First-principles data

DFT (LDA) gives ordered HgSe₀.₅Te₀.₅ [P3m1] (remark: without LO-TO splitting) a highest zone-center phonon frequency of 170 cm⁻¹.